Calculated properties

Task: estimate the MACE-MPA-0 (machine-learned potential) result for Co2Ni in #129.
Answer: V/N 10.9 Å3/atom